Calculations on V4AuC2P (space group P-6m2) (lattice parameters set to Ta4AuC2P values) with PBEsol+DMFT yield a computed band gap of 0.0 eV.